Computed values

With r²SCAN, we obtain for Sc2Ti in I4/mmm (no spin) a volume of 22.2 Å³/atom.
With r2SCAN+rVV10, we obtain for AlSe in R3m an elongation of the equilibrium shape of 1 and a share of the equilibrium shape on its main form of face of 76 %.